At the r2SCAN level, tetragonal FeNi2W (space group I-4m2, no. 119) shows an average Bader charge of W of 0.62 e, an average Bader charge of Fe of 0.06 e and an average Bader charge of Ni of -0.34 e.
At the r2SCAN level, Pt3Ge4 (space group C2/m) shows a DOS at the Fermi level of 0.29 per eV per atom.
According to r2SCAN, tetragonal FeNb14W (space group P4/mmm, no. 123) has an average Bader volume per Nb atom of 17.3 Å³, an average Bader volume per W atom of 21.0 Å³ and an average Bader volume per Fe atom of 16.4 Å³.
At the r2SCAN+rVV10 level, Nb2WSe2S4 (space group Cm) shows a minimum niobium–sulfur bond distance d_min of 2.47 Å and a minimum tungsten–selenium bond distance d_min of 2.53 Å.
According to r2SCAN, rhombohedral Li3Tl2 (space group R-3m, no. 166) has a σ_abs/V for a small spherical nanoparticle in water at λ = 400–700 nm of 14 μm²/μm³ and a σ_abs/V for a small spherical nanoparticle in water at λ = 700–1350 nm of 5.6 μm²/μm³.
According to r2SCAN+rVV10, monoclinic C10H18MnN2O8 (space group P2_1/c, no. 14) has a net magnetization of 0.0 μB per atom.
According to r2SCAN+rVV10, orthorhombic BaBi3Sc (space group Pbcm, no. 57) has an average Bader charge of Ba of 1.26 e, an average Bader charge of Sc of 1.47 e and an average Bader charge of Bi of -0.91 e.
According to r2SCAN+U, Gd2W2O7 (space group I41/a) has a calculated direct gap E_g^dir of 1.57 eV and a calculated energy gap including spin-orbit interaction of 1.16 eV.